Calculated properties

With PET-OMat-S (machine-learned potential), we obtain for Rb3TlCl4 (#139) (-3% isotropic strain within the (100) plane) an energy relative to the unstrained cell of 8.766 meV/atom and a mean in-plane stress, positive in tension of -1.400 GPa.